Task: estimate the r2SCAN result for Sc₃Ir₄Al₈ [Fm-3m, No. 225].
Answer: bulk modulus 160 GPa

Task: estimate the r2SCAN+rVV10 result for RbAgPu₂S₄ [Cmcm, No. 63].
Answer: mean electron effective mass 4.80 electron masses